Computed values

monoclinic BeGeO$_{3}$ (C2/m) | r2SCAN meta-GGA (remark: or more) | hole mass in the heaviest direction: 50 mₑ
Sc5S4 (P-3m1) | DFT (PBEsol) | calculated band gap: 0.0 eV
hexagonal ScBe$_{5}$ (P6/mmm) | isotropic Eliashberg theory in PBEsol | superconducting temperature by isotropic Eliashberg theory: 0.0 K
orthorhombic Na$_{7}$TaAs$_{4}$ (Pmn2$_{1}$) | r2SCAN+rVV10 | density: 3.79 g/cm³ | energy above competing phases: -64 meV/atom | cohesive energy: 3.00 eV/atom
rhombohedral GaRhO$_{3}$ (R$\bar{3}$) | r2SCAN meta-GGA | formation energy: -1.4 eV/atom
CdZn3Ti2O8 (C2) | at 0 K, r2SCAN | largest clamped Pockels coefficient r: 13.55 pm/V | clamped n³r in the best direction: 140.7 pm/V | largest clamped n³r over the permittivity along the field: 5.77 pm/V
Si(OH)2F2 (P21/c) | the Bethe-Salpeter equation (on r2SCAN's bands, from G0W0's gap) | calculated photon energy of the first bright exciton (counted from G0W0's gap): 10.23 eV
trigonal Ca$_{3}$Mg$_{2}$Au$_{2}$As$_{4}$ (P$\bar{3}$m1), temperature: 300 | Boltzmann equation in PET-MAD, on a structure that the potential relaxed and DFT didn't | mean lattice thermal conductivity at 300 K by the Boltzmann equation in a learned potential: 1.31 W/(m K) | lattice thermal conductivity in its best direction at 300 K by the Boltzmann equation in a learned potential: 1.72 W/(m K) | lattice thermal conductivity in its worst direction at 300 K by the Boltzmann equation in a learned potential: 0.48 W/(m K) | ratio of the best direction's lattice thermal conductivity to the worst's at 300 K by the Boltzmann equation in a learned potential: 3.61 | mean lattice thermal conductivity with one isotope of each element at 300 K by the Boltzmann equation in a learned potential: 1.32 W/(m K) | mean width of the phonons, as a share of their frequency, at 300 K by the Boltzmann equation in a learned potential: 3.3 %